* CaLiCl3 (R3c, no. 161): DFT-r2SCAN hole mass (harmonic mean over directions) 1.396 m_e
* Cd3BeTeSe3 (R3m, no. 160): DFT-r2SCAN hole mass (harmonic mean over directions) 0.361 m_e, highest zone-centre vibration of the computed cell 406.0 cm⁻¹, energy of mixing from BeCd3Se4 and BeCd3Te4 in the P-43m structure 13.99 meV/atom
* HgAu2SiS3Te (Cm, no. 8): r²SCAN+D3(BJ)-ATM (remark: doubtful: it relaxed to a cell whose proportions differ from the given one's by over 8%) hole mass (harmonic mean over directions) 0.457 m_e
* GeBi2S4 (R-3m, no. 166): DFT-r2SCAN (remark: doubtful) hole mass (harmonic mean over directions) 0.431 m_e
* CaNaTeI (R3m, no. 160): DFT-PBEsol hole mass (harmonic mean over directions) 0.703 m_e, shear modulus (Hill average) 11.78 GPa, Young's modulus (Hill average) 29.93 GPa, elastic constant C11 42.88 GPa, elastic constant C12 14.60 GPa
* CdAt3 (C2, no. 5): DFT (LDA) (remark: doubtful) hole mass (harmonic mean over directions) 1.033 m_e
* TiSi2C3 (Imm2, no. 44): DFT-r2SCAN (remark: doubtful) hole mass (harmonic mean over directions) 1.374 m_e
* BaCdF4 (Cmcm): r²SCAN+D3(BJ) (remark: doubtful) hole mass (harmonic mean over directions) 2.444 m_e
* Sr2PI (P-3m1, no. 164): DFT-r2SCAN hole mass (harmonic mean over directions) 1.172 m_e
* Y2SeH4 (R-3m, no. 166): DFT-PBEsol hole mass (harmonic mean over directions) 0.097 m_e, shear modulus (Hill average) 62.86 GPa, Young's modulus (Hill average) 152.5 GPa, elastic constant C11 194.0 GPa, elastic constant C12 48.85 GPa
* PbZr2Ba3O9 (P-3m1, no. 164): DFT-r2SCAN (remark: doubtful) hole mass (harmonic mean over directions) 1.258 m_e
* PbBaF4 (P4/mmm, no. 123): DFT-r2SCAN hole mass (harmonic mean over directions) 2.592 m_e
* TlRb2AsO4 (Imm2, no. 44): DFT-r2SCAN (remark: doubtful) hole mass (harmonic mean over directions) 1.444 m_e
* Hf2N2Se (Immm, no. 71): DFT-r2SCAN (remark: doubtful: two programs disagree under PBEsol) hole mass (harmonic mean over directions) 0.391 m_e
* HgMg2SeTe2 (Cm, no. 8): HSE12s (remark: doubtful) hole mass (harmonic mean over directions) 0.589 m_e
* MgCd2F6 (P-31m): rev-vdW-DF2 hole mass (harmonic mean over directions) 1.835 m_e
* PbHgSe2 (P3m1): DFT-r2SCAN (remark: doubtful) hole mass (harmonic mean over directions) 0.646 m_e
* Pt3PdHf4Ge4 (P-43m, no. 215): AM05 hole mass (harmonic mean over directions) 0.367 m_e
* Al3Cd3Sb3S2O (Cm, no. 8): HISS (remark: doubtful: the gap is so narrow that the bands may be inverted) hole mass (harmonic mean over directions) 0.225 m_e
* ZnLiKTe2 (I-4m2, no. 119): SOGGA (remark: doubtful) hole mass (harmonic mean over directions) 0.610 m_e
* Zn4Se3SF4 (P1, no. 1): DFT-PBEsol (remark: doubtful) hole mass (harmonic mean over directions) 2.109 m_e
* CdLiCsS2 (P3m1, no. 156): DFT (LDA) hole mass (harmonic mean over directions) 0.615 m_e
* Mg3Cd2HgS6 (P3m1): DFT (LDA) hole mass (harmonic mean over directions) 0.367 m_e
* BiIn2Ni4Ti4Sb (I-4, no. 82): DFT-PBEsol hole mass (harmonic mean over directions) 0.929 m_e, shear modulus (Hill average) 66.77 GPa, Young's modulus (Hill average) 171.3 GPa, highest zone-centre vibration of the computed cell 263.2 cm⁻¹, energy of mixing from Ti2Ni2InSb and Ti2Ni2InBi in the I-42d structure 0.822 meV/atom, Poisson's ratio (Hill average) 0.283